We ran PBEsol on a neutral palladium antisite on the calcium site (PdCa) in rhombohedral CaPdCuGa intermetallic in R3m (supercell size: 32 atoms) and found that its density of electronic states g(E) within roughly 0.4 eV on either side of the Fermi level is 0.423 states/eV per atom.

We ran r²SCAN on a neutral S vacancy (site 1 of 8) in NbW4S8Se2 in Cm (30-atom cell) and found that its density of electronic states g(E) within roughly 0.4 eV on either side of the Fermi level is 0.279 states/eV per atom.

We ran PBEsol on a (11-20) slab of rhombohedral BaSrZnAl intermetallic in R3m (d<sub>slab</sub> = 8.9 Å) and found that its γ<sub>surf</sub> is 0.6 J m-2.

We ran HSE06 on a (110) film of RhPt<sub>2</sub>Al<sub>3</sub> intermetallic (about 8 Å thick, with copper in place of the outermost aluminum) and found that its work function Φ is 4.6 eV.

When a sheet of CaPb2O2Cl2 is calculated with PBEsol, the ionization energy is 6.1 eV.

We ran MACE-MPA-0 (machine-learned potential) on a (11-20) slab of trigonal Nb<sub>4</sub>W<sub>2</sub>Mo<sub>3</sub> intermetallic in P-3m1 (d<sub>slab</sub> = 9.0 Å) and found that its γ<sub>surf</sub> is 2.7 J m-2.

When a neutral Ta-on-Hf antisite in a sheet of Hf2TaSe6 (36-atom cell, from the pure elements) is calculated with r²SCAN, the energy of formation is 1.8 eV.

When the (010) surface of MnFe2Ga in Immm (4.0 Å film) is calculated with HSE06, the work function Φ is 4.3 eV.

We ran WC on rhombohedral CdGaSbTe (11-20) in R3m (d<sub>slab</sub> = 8.8 Å) and found that its calculated band-gap energy is 1.1 eV.

When rock salt CeO is calculated with PBEsol, the density of electronic states g(E) within roughly 0.2 eV on either side of the Fermi level is 1.434 states/eV per atom and the mean magnitude of the group velocity on the Fermi surface is 1.732 10⁵ m/s.

We ran PBEsol+U on cubic SrTiO<sub>3</sub> in Pm-3m and found that its calculated largest energy gap near the Fermi level is 2.177 eV and its calculated HOMO-LUMO energy gap ΔE<sub>HL</sub> is 2.177 eV. In the lab, it shows a band gap of 3.2 eV (298 K).

We ran rigid-ion Morse (force field) on orthorhombic calcium zirconium oxide Ca<sub>2</sub>ZrO<sub>4</sub> in Pbam and found that its wavenumber of the lowest-lying optical phonon at the Brillouin zone centre (negative if imaginary) is 94.03 cm^-1.

We ran r²SCAN on the (111) surface of Sc6In2O in Fm-3m (5.1 Å film) and found that its density of electronic states g(E) within roughly 0.2 eV on either side of the Fermi level is 1.250 states/eV per atom.

We ran GAM on orthorhombic Ga<sub>5</sub>N<sub>2</sub>P<sub>2</sub>As (100) in Imm2 (d<sub>slab</sub> = 5.5 Å) (remark: doubtful: it includes the strain energy of another functional's geometry) and found that its γ<sub>surf</sub> is 0.7 J m-2.

We ran BLYP on Ir substituting for Nb in ferroelectric LiNbO3 in R3c (1 in 8) and found that its M<sub>tot</sub> per cell is 2 μ_B and its largest local spin magnetic moment μ<sub>spin</sub> is 1.054 μ_B.

We ran HSE06 on Cu substituting for Mo in A15 Mo3Si in Pm-3n (1 in 24) and found that its substitution energy E<sub>sub</sub> is 2.1 eV.

When tetragonal La<sub>2</sub>ScTe<sub>2</sub>S<sub>2</sub> in I4/mmm is calculated with PBEsol (remark: without LO-TO splitting), the maximum zone-center phonon frequency (no LO-TO splitting) is 483 cm^-1.

We ran vdW-DF2 on monoclinic Si<sub>3</sub>Ge<sub>2</sub>Sn in Cm (remark: doubtful: it includes the strain energy of another functional's geometry) and found that its formation energy is 0.1 eV per atom.

We ran PBEsol on a (100) slab of tetragonal CoGa<sub>3</sub> intermetallic in P4<sub>2</sub>/mnm (d<sub>slab</sub> = 6.2 Å) and found that its work function Φ is 4.3 eV.

We ran HISS on tetragonal Sc<sub>4</sub>SiPS<sub>2</sub> (100) in I-4m2 (d<sub>slab</sub> = 7.9 Å) (remark: doubtful) and found that its density of electronic states g(E) within roughly 0.2 eV on either side of the Fermi level is 0.222 states/eV per atom.

When rhombohedral Sn<sub>4</sub>SbP<sub>2</sub> (10-11) in R-3m (d<sub>slab</sub> = 10.5 Å) is calculated with r²SCAN, the density of electronic states g(E) within roughly 0.2 eV on either side of the Fermi level is 0.366 states/eV per atom.

When BaSrGa4O8 in Imm2 is calculated with LDA, the calculated largest energy gap near the Fermi level is 3.137 eV and the calculated HOMO-LUMO energy gap ΔE<sub>HL</sub> is 3.137 eV.

When In substituting for Ti in karrooite (MgTi2O5) in Cmcm (1 in 12) is calculated with HSE06, the substitution energy E<sub>sub</sub> is 7.8 eV.

When In substituting for W in WMo3Se7Te in P3m1 (1 in 4) is calculated with LDA (remark: doubtful: it includes the strain energy of another functional's geometry), the substitution energy E<sub>sub</sub> is 4.0 eV.